| compound | symmetry | functional | result |
|---|---|---|---|
| SrNb$_2$As$_2$ | I4/mmm | r²SCAN | average atomic basin volume of strontium from Bader analysis 19.3 Å³; average atomic basin volume of niobium from Bader analysis 17.6 Å³; average atomic basin volume of arsenic from Bader analysis 28.3 Å³ |
| NiMn$_2$O$_6$ | C2/m | HSE | largest magnitude of the magnetisation integrated over one Mn-centred atomic sphere 2.67 Bohr magnetons |
| NbRu$_2$P$_{12}$ | C2/c | r²SCAN | P–P nearest-neighbor distance 2.19 Å; shortest Ru–P distance 2.32 Å; shortest Nb–P distance 2.58 Å |
| Ca$_2$Pt$_2$InSn$_3$ | Cm | r²SCAN | shortest Pt–Sn distance 2.76 Å; shortest Pt–In distance 2.80 Å; shortest Ca–Pt distance 3.03 Å |
| Ti$_4$VIr$_3$ | I4/mmm | r²SCAN | ΔE$_f$ -0.83 eV per atom |
| CaRhAuGa$_2$ | P4/nmm | r²SCAN | density of states at the Fermi level 0.46 per eV per atom |
| CsNbS$_6$ | Cc | r2SCAN+rVV10 shifted to the HSE06 gap | calculated onset energy in excess of the band gap E$_g$ 0.08 eV; direct absorption onset at α = 10 μm⁻¹ 2.96 eV; coefficient of direct absorption for 589 nm light 0.00 per μm; maximum theoretical PV efficiency for a 0.5-micrometer-thick absorber (direct absorption only) 7.6 % |
| YHfIn | P4/nmm | r²SCAN | In 5p orbital occupancy per atom 2.6; occupied In 5p band centre relative to E$_F$ -1.59 eV |